[HSE06@PBE] 2H-WS2 (space group P63/mmc): calculated E_g = 1.45 eV [experiment: band gap 1.35 eV (indirect, bulk)]